Computed values

* wolframite-type InVO₄ (P2/c, No. 13), substitutional rhenium on the indium site (Re_In), on 1 of 4 sublattice sites: TPSS computed widest gap in the density of states around E_F 1.230 eV, computed E_LUMO − E_HOMO 0.015 eV
* Cs₂ReFBr₅ (I4mm, No. 107): DFT-PBEsol (remark: not the ground state) computed bandgap energy 0.62 eV
* ordered Hf₀.₂₅Ti₀.₇₅As₀.₅P₀.₅(112̄0) (P3m1, No. 156), 3.6-Å-thick slab: DFT-HSE06 average DOS within approximately ±0.2 eV of the Fermi level 0.330 states/eV per atom
* Au₃Ag₃In₂ (P3m1, No. 156): PET-OMat-S (machine-learned potential) frequency of the lowest Γ-point optical mode (negative values denote imaginary frequencies) 12.46 cm-1
* HfTiPd4O12 (C2/m): DFT-r2SCAN mixing energy relative to TiPd₂O₆ and HfPd₂O₆ in the P3̄1m structure 7.768 meV/atom
* Ti₂CuAu₃ (P4mm, No. 99): DFT-r2SCAN average DOS within approximately ±0.4 eV of the Fermi level 0.506 states/eV per atom, spin polarisation of the electronic states near the Fermi level 39.15 %, largest local spin magnetic moment μ_spin 0.455 μB
* MgTaRuCo (F4̄3m, No. 216), substitutional rhodium on the cobalt site (Rh_Co), on 1 of 8 sublattice sites: PET-OMat-S (machine-learned potential) substitution energy -0.95 eV
* ordered MoS₁.₂₅Se₀.₅Te₀.₂₅ (Pm, No. 6), isolated sheet, 1 ML: DFT (LDA) (remark: doubtful: it includes the strain energy of another functional's geometry) enthalpy of formation -0.82 eV atom⁻¹